Calculated properties

1. fluorinated wurtzite ZnO(0001), with 5.6 bridging F per nm², surface Zn atom (bonded to 3 O and 2 F; 1.1 Å below the surface's top heavy atom; one of 6 alike): PBEsol ΔSCF on r2SCAN+rVV10 geometries (remark: its lab check passed, but had no case like this; the slab has an unscreened polarization field; the slab's own field lowers the top's lines by roughly 0.2 eV against the substrate's) Zn 2p3/2 core-level shift with respect to the substrate line 0.39 eV